Calculated properties

RPBE at r2SCAN's lattice gives B on Mg's site next to Na on Mg's site in MgO (Fm-3m) (charge -1, Cs symmetry) an average distance between the defect B atom and 2 neighboring O atoms of 1.528 Å and an average distance between the defect Na atom and 5 neighboring O atoms of 2.182 Å.